With r2SCAN meta-GGA, we obtain for MgSrAsH [P3m1] a crystallographic density D_x of 3.83 g/cm^3, an energy above the convex hull of competing phases of 25 meV per atom and a cohesive energy of 3.13 eV per atom.